crystal & symmetry & functional & average volume per atom [Å^3/atom] \\
\hline
ordered CuSn$_{0.5}$Si$_{0.5}$H$_6$ & P$\bar{1}$ & DFT-PBEsol & 9.4 \\